{"formula": "CsAgGeF₆", "sg": "P312", "xc": "PBEsol", "elastic stiffness coefficient c33 [GPa]": 24.52, "elastic stiffness coefficient c44 [GPa]": 10.28, "polycrystalline Poisson's ratio ν (Hill average)": 0.381, "isotropic aggregate VP [km s⁻¹]": 2.887, "transverse wave speed cT in a polycrystalline solid [km s⁻¹]": 1.268, "ΘD (elastic) [K]": 157.8}
{"formula": "TlVF₆", "sg": "R3̄", "case": "on the lattice of TlCrF6", "xc": "r²SCAN", "remark": "doubtful", "elastic stiffness coefficient c33 [GPa]": 80.49, "elastic stiffness coefficient c44 [GPa]": 13.20, "polycrystalline Poisson's ratio ν (Hill average)": 0.351, "isotropic aggregate VP [km s⁻¹]": 3.664, "transverse wave speed cT in a polycrystalline solid [km s⁻¹]": 1.754, "ΘD (elastic) [K]": 247.5}
{"formula": "Rh₅GaP", "sg": "P4/mmm", "xc": "HSE06", "elastic stiffness coefficient c33 [GPa]": 347.7, "elastic stiffness coefficient c44 [GPa]": 104.7, "polycrystalline Poisson's ratio ν (Hill average)": 0.326, "isotropic aggregate VP [km s⁻¹]": 5.957, "transverse wave speed cT in a polycrystalline solid [km s⁻¹]": 3.026, "ΘD (elastic) [K]": 421.5}
{"formula": "La₂NiPtGa₄Al₈", "sg": "I4/mmm", "xc": "PBEsol", "elastic stiffness coefficient c33 [GPa]": 172.0, "elastic stiffness coefficient c44 [GPa]": 65.44, "polycrystalline Poisson's ratio ν (Hill average)": 0.246, "isotropic aggregate VP [km s⁻¹]": 5.534, "transverse wave speed cT in a polycrystalline solid [km s⁻¹]": 3.210, "ΘD (elastic) [K]": 403.8}
{"formula": "Au5Li", "sg": "P-62m", "xc": "PBEsol", "elastic stiffness coefficient c33 [GPa]": 192.3, "elastic stiffness coefficient c44 [GPa]": 23.66, "polycrystalline Poisson's ratio ν (Hill average)": 0.405, "isotropic aggregate VP [km s⁻¹]": 3.252, "transverse wave speed cT in a polycrystalline solid [km s⁻¹]": 1.302, "ΘD (elastic) [K]": 172.7}
{"formula": "YGa₂", "sg": "I4₁/amd", "xc": "r²SCAN", "elastic stiffness coefficient c33 [GPa]": 197.6, "elastic stiffness coefficient c44 [GPa]": 58.61, "polycrystalline Poisson's ratio ν (Hill average)": 0.223, "isotropic aggregate VP [km s⁻¹]": 5.130, "transverse wave speed cT in a polycrystalline solid [km s⁻¹]": 3.062, "ΘD (elastic) [K]": 366.6}
{"formula": "Y₄Au₂ZnGa", "sg": "R3̄m", "xc": "r²SCAN", "elastic stiffness coefficient c33 [GPa]": 113.6, "elastic stiffness coefficient c44 [GPa]": 25.46, "polycrystalline Poisson's ratio ν (Hill average)": 0.336, "isotropic aggregate VP [km s⁻¹]": 3.846, "transverse wave speed cT in a polycrystalline solid [km s⁻¹]": 1.913, "ΘD (elastic) [K]": 224.4}
{"formula": "SrPbTe₂", "sg": "P4/mmm", "xc": "optB88-vdW", "elastic stiffness coefficient c33 [GPa]": 102.1, "elastic stiffness coefficient c44 [GPa]": 12.36, "polycrystalline Poisson's ratio ν (Hill average)": 0.265, "isotropic aggregate VP [km s⁻¹]": 3.305, "transverse wave speed cT in a polycrystalline solid [km s⁻¹]": 1.869, "ΘD (elastic) [K]": 186.8}
{"formula": "Ti2NbCo6Ni3", "sg": "R3m", "xc": "PBEsol", "elastic stiffness coefficient c33 [GPa]": 442.3, "elastic stiffness coefficient c44 [GPa]": 105.4, "polycrystalline Poisson's ratio ν (Hill average)": 0.288, "isotropic aggregate VP [km s⁻¹]": 6.688, "transverse wave speed cT in a polycrystalline solid [km s⁻¹]": 3.647, "ΘD (elastic) [K]": 539.8}
{"formula": "CsKOsO4", "sg": "I-4", "xc": "PBEsol", "elastic stiffness coefficient c33 [GPa]": 19.90, "elastic stiffness coefficient c44 [GPa]": 2.41, "polycrystalline Poisson's ratio ν (Hill average)": 0.386, "isotropic aggregate VP [km s⁻¹]": 2.292, "transverse wave speed cT in a polycrystalline solid [km s⁻¹]": 0.987, "ΘD (elastic) [K]": 113.3}
{"formula": "Ga4AsSb3", "sg": "I-42m", "xc": "r²SCAN", "elastic stiffness coefficient c33 [GPa]": 91.19, "elastic stiffness coefficient c44 [GPa]": 46.30, "polycrystalline Poisson's ratio ν (Hill average)": 0.236, "hardness (Vickers, empirical estimate) [GPa]": 5.557, "isotropic aggregate VP [km s⁻¹]": 4.405, "transverse wave speed cT in a polycrystalline solid [km s⁻¹]": 2.591}
{"formula": "LaOs₂Zn₂C", "sg": "P4/mmm", "xc": "PBEsol", "elastic stiffness coefficient c33 [GPa]": 253.4, "elastic stiffness coefficient c44 [GPa]": 83.27, "polycrystalline Poisson's ratio ν (Hill average)": 0.262, "isotropic aggregate VP [km s⁻¹]": 5.213, "transverse wave speed cT in a polycrystalline solid [km s⁻¹]": 2.960, "ΘD (elastic) [K]": 392.2}